DFT results

formula & case & theory & remark & length of the shortest adsorbate-to-surface Cl-Ta bond [Å] \\
\hline
SiMe2Cl2 adsorbed on bare cubic TaN(100), distorted & non-dissociative adsorption, θ = 0.65 nm⁻² & rev-vdW-DF2 & partly dissociated, with a bond stretched by over 18%; the thin slab distorts; the surface is metastable, as it has a lower form; at best metastable, as a reacted form is lower in r2SCAN+rVV10 & 2.54 \\